ruthenium vacancy at the silicon-terminated (210) face of RuSi in the CsCl structure, ideal cut, lowest-energy termination by r2SCAN (remark: not checked against measurements; this ideal face wouldn't be stable in equilibrium) → hop-rate prefactor along [001] (Vineyard, harmonic approximation) 61 THz, imaginary frequency at the top of the migration barrier along [001], given as a positive number 1.8 THz
Al monovacancy on I4/mmm Al₄Ca(101) with Al termination, ideal cut, lowest-energy termination by r2SCAN (remark: not checked against measurements; this ideal face wouldn't be stable in equilibrium) → hop-rate prefactor along [010] (Vineyard, harmonic approximation) 3.0 THz, imaginary frequency at the top of the migration barrier along [010], given as a positive number 1.2 THz
single silicon adatom on the silicon-terminated (001) face of MnP-structured RhSi, ideal cut, lowest-energy termination by r2SCAN (remark: not checked against measurements; its lowest form is Si vacancy plus 2 × Si adatom; a lower path may exist; a lower form of the defect may exist; this ideal face wouldn't be stable in equilibrium) → Vineyard prefactor for hopping across [010] 2.2 THz, ν_imag at the saddle point (magnitude), across [010] 2.0 THz
Ti adatom on Al-terminated Cmmm Al2Ti(001), ideal cut, lowest-energy termination, with the a axis shorter than b by r2SCAN (remark: not checked against measurements; its lowest form is Ti on Al's site plus Al adatom; uses lower magnetic states in which it wasn't relaxed; this ideal face wouldn't be stable in equilibrium) → Vineyard prefactor for hopping across [100] 220 THz, ν_imag at the saddle point (magnitude), across [100] 2.5 THz
Ir surface vacancy at the fcc Ir (331) surface, ideal cut by r2SCAN (remark: not checked against measurements) → hop-rate prefactor along [1̄10] (Vineyard, harmonic approximation) 40 THz, imaginary frequency at the top of the migration barrier along [1̄10], given as a positive number 0.8 THz
the Al adatom on Al/Cu-terminated C2/m CuAl(20-1), ideal cut, cell with β = 125° by r2SCAN (remark: not checked against measurements; another, rearranged cut of this plane is lower; this ideal face wouldn't be stable in equilibrium) → Vineyard prefactor for hopping across [01̄0] 13 THz, ν_imag at the saddle point (magnitude), across [01̄0] 2.7 THz
Sc adatom on (211)-oriented L12 Al₃Sc with a mixed Al/Sc outermost layer, ideal cut, lowest-energy termination by r2SCAN (remark: not checked against measurements; uses lower magnetic states in which it wasn't relaxed) → hop-rate prefactor along [011̄] (Vineyard, harmonic approximation) 6.9 THz, imaginary frequency at the top of the migration barrier along [011̄], given as a positive number 0.8 THz
Si monovacancy on C54 TiSi₂(111) with Si termination, ideal cut, with a the shortest axis and c the longest by r2SCAN (remark: not checked against measurements; another, rearranged cut of this plane is lower; the path runs obliquely to this direction) → hop-rate prefactor along [1̄10] (Vineyard, harmonic approximation) 14 THz, imaginary frequency at the top of the migration barrier along [1̄10], given as a positive number 2.1 THz
Si adatom on Si-terminated fluorite NiSi2(311), ideal cut, lowest-energy termination by r2SCAN (remark: not checked against measurements; a lower path may exist; this ideal face wouldn't be stable in equilibrium) → hop-rate prefactor along [01̄1] (Vineyard, harmonic approximation) 31 THz, imaginary frequency at the top of the migration barrier along [01̄1], given as a positive number 1.8 THz
Si adatom on the Si termination of C49-HfSi₂(021), ideal cut by r2SCAN (remark: not checked against measurements; a lower path may exist; another, rearranged cut of this plane is lower; this ideal face wouldn't be stable in equilibrium) → Vineyard prefactor for hopping across [100] 31 THz, ν_imag at the saddle point (magnitude), across [100] 3.3 THz
the Ca vacancy on Ca/Si-terminated CrB-type CaSi(001), ideal cut by r2SCAN (remark: not checked against measurements; its lowest form is Si vacancy plus Si on Ca's site; a lower path may exist; this ideal face wouldn't be stable in equilibrium; uses lower magnetic states in which it wasn't relaxed) → Vineyard prefactor for hopping across [100] 1.7 THz, ν_imag at the saddle point (magnitude), across [100] 1.7 THz
Al vacancy on Al-terminated θ-CuAl2(211), ideal cut, lowest-energy termination by r2SCAN (remark: not checked against measurements; this ideal face wouldn't be stable in equilibrium) → Vineyard prefactor for hopping across [1̄11] 14 THz, ν_imag at the saddle point (magnitude), across [1̄11] 2.5 THz
the Cu vacancy on fcc Cu(331), ideal cut by r2SCAN (remark: not checked against measurements) → hop-rate prefactor along [1̄10] (Vineyard, harmonic approximation) 7.2 THz, imaginary frequency at the top of the migration barrier along [1̄10], given as a positive number 2.4 THz
adatom of silicon on the Si-terminated (0001) facet of the R3̄m phase of CaSi₂, ideal cut, lowest-energy termination by r2SCAN (remark: not checked against measurements; this ideal face wouldn't be stable in equilibrium) → HTST prefactor 19 THz, saddle-point unstable-mode frequency (absolute value) 4.3 THz
extra Pd atom adsorbed on the terminating Pd/Si layer of Fe₂P-type Pd₂Si(0001), ideal cut, lowest-energy termination by r2SCAN (remark: not checked against measurements; the vibrations may not be converged with the k-points; the crystal distorts easily, so it may depend on the cell; may be far off, as the crystal is nearly unstable) → HTST prefactor 1.5 THz
Al monovacancy on P21/m AuAl(001) with Al termination, ideal cut, lowest-energy termination, cell with β = 92° by r2SCAN (remark: not checked against measurements; its lowest form is 2 × Al vacancy plus Al on Au's site plus Au on Al's site plus Al adatom; a lower form of the defect may exist; may depend on the cell's size; this ideal face wouldn't be stable in equilibrium) → hop-rate prefactor along [010] (Vineyard, harmonic approximation) 47 THz, imaginary frequency at the top of the migration barrier along [010], given as a positive number 1.5 THz
silicon vacancy on the Si/Zr-terminated (001) face of ZrSi in the CrB structure, ideal cut by r2SCAN (remark: not checked against measurements; may depend on the cell's size; uses lower magnetic states in which it wasn't relaxed; this ideal face wouldn't be stable in equilibrium) → hop-rate prefactor along [100] (Vineyard, harmonic approximation) 37 THz, imaginary frequency at the top of the migration barrier along [100], given as a positive number 2.5 THz
W adatom on W(111) (bcc), ideal cut by r2SCAN (remark: not checked against measurements; this ideal face wouldn't be stable in equilibrium) → HTST prefactor 60 THz, saddle-point unstable-mode frequency (absolute value) 2.1 THz
Lu adatom on Al/Lu-terminated C15 Al2Lu(110), ideal cut, lowest-energy termination by r2SCAN (remark: not checked against measurements; its lowest form is Lu on Al's site plus Al adatom; uses lower magnetic states in which it wasn't relaxed; a lower electronic state may exist; this ideal face wouldn't be stable in equilibrium) → hop-rate prefactor along [1̄10] (Vineyard, harmonic approximation) 4.6 THz, imaginary frequency at the top of the migration barrier along [1̄10], given as a positive number 0.6 THz
missing aluminum atom on the L12 Al₃Li(110) surface terminated by both aluminum and lithium, top atoms shifted to the lowest form found in the cut's own cell by r2SCAN (remark: not checked against measurements; this form of the face wouldn't be stable in equilibrium) → hop-rate prefactor along [001] (Vineyard, harmonic approximation) 29 THz, imaginary frequency at the top of the migration barrier along [001], given as a positive number 2.2 THz
Ca atom adsorbed on Ca-terminated C15-Al₂Ca(311), ideal cut, lowest-energy termination by r2SCAN (remark: not checked against measurements; uses lower magnetic states in which it wasn't relaxed; this ideal face wouldn't be stable in equilibrium) → hop-rate prefactor along [01̄1] (Vineyard, harmonic approximation) 18 THz, imaginary frequency at the top of the migration barrier along [01̄1], given as a positive number 1.0 THz
Si adatom on the Ir/Si-terminated (010) surface of MnP-type IrSi, ideal cut by r2SCAN (remark: not checked against measurements; the perfect crystal would probably distort at 0 K; this ideal face wouldn't be stable in equilibrium; the crystal distorts easily, so it may depend on the cell) → hop-rate prefactor along [100] (Vineyard, harmonic approximation) 0.82 THz, imaginary frequency at the top of the migration barrier along [100], given as a positive number 3.1 THz
the Al adatom on Al-terminated D023 Al3Zr(112), ideal cut, lowest-energy termination by r2SCAN (remark: not checked against measurements; may include the magnetism of the slab's underside) → Vineyard prefactor for hopping across [1̄10] 61 THz, ν_imag at the saddle point (magnitude), across [1̄10] 1.9 THz
Nb atom adsorbed on Nb–Si-terminated C40-NbSi₂(112̄0), ideal cut, lowest-energy termination by r2SCAN (remark: not checked against measurements; a lower path may exist; may not be converged with the cell's size; uses lower magnetic states in which it wasn't relaxed; this ideal face wouldn't be stable in equilibrium) → hop-rate prefactor along [001] (Vineyard, harmonic approximation) 5.4 THz, imaginary frequency at the top of the migration barrier along [001], given as a positive number 3.3 THz
the Si adatom on Si-terminated ThSi2-type LaSi2(101), ideal cut by r2SCAN (remark: not checked against measurements; its lowest form is Si vacancy plus 2 × Si adatom; a lower path may exist; another, rearranged cut of this plane is lower; this ideal face wouldn't be stable in equilibrium) → hop-rate prefactor along [010] (Vineyard, harmonic approximation) 3.4 THz, imaginary frequency at the top of the migration barrier along [010], given as a positive number 2.2 THz
aluminum vacancy at the aluminum-terminated (101) face of Al₃V in the D022 structure, ideal cut, lowest-energy termination by r2SCAN (remark: not checked against measurements; a lower form of the defect may exist; uses lower magnetic states in which it wasn't relaxed; this ideal face wouldn't be stable in equilibrium) → hop-rate prefactor along [010] (Vineyard, harmonic approximation) 2.2 THz, imaginary frequency at the top of the migration barrier along [010], given as a positive number 1.3 THz
the Ni adatom on Al/Ni-terminated CsCl-type NiAl(211), ideal cut by r2SCAN (remark: not checked against measurements; its lowest form is Ni on Al's site plus Al adatom; uses lower magnetic states in which it wasn't relaxed) → hop-rate prefactor along [011̄] (Vineyard, harmonic approximation) 13 THz, imaginary frequency at the top of the migration barrier along [011̄], given as a positive number 0.8 THz
the Pt adatom on Pt-terminated I4/mmm Pt2Si(101), ideal cut, lowest-energy termination by r2SCAN (remark: not checked against measurements; this ideal face wouldn't be stable in equilibrium) → hop-rate prefactor along [010] (Vineyard, harmonic approximation) 1.5 THz, imaginary frequency at the top of the migration barrier along [010], given as a positive number 1.2 THz
Si vacancy on Ni-terminated δ-Ni2Si(100), ideal cut, lowest-energy termination by r2SCAN (remark: not checked against measurements; its lowest form is Ni vacancy plus Ni on Si's site; a lower path may exist; uses lower magnetic states in which it wasn't relaxed) → Vineyard prefactor for hopping across [010] 420 THz, ν_imag at the saddle point (magnitude), across [010] 3.2 THz
rhodium vacancy at the aluminum-terminated (111) face of RhAl in the CsCl structure, ideal cut, lowest-energy termination by r2SCAN (remark: not checked against measurements; this ideal face wouldn't be stable in equilibrium) → HTST prefactor 9.3 THz, saddle-point unstable-mode frequency (absolute value) 2.6 THz
single Al adatom on the Al-terminated (101) surface of D0_22-Al₃Ta, ideal cut, lowest-energy termination by r2SCAN (remark: not checked against measurements; this ideal face wouldn't be stable in equilibrium) → hop-rate prefactor along [010] (Vineyard, harmonic approximation) 17 THz, imaginary frequency at the top of the migration barrier along [010], given as a positive number 0.8 THz
single aluminum adatom on the aluminum-terminated (001) face of Os₂Al₃-structured Ru₂Al₃, ideal cut, lowest-energy termination by r2SCAN (remark: not checked against measurements; uses lower magnetic states in which it wasn't relaxed) → HTST prefactor 0.76 THz, saddle-point unstable-mode frequency (absolute value) 0.4 THz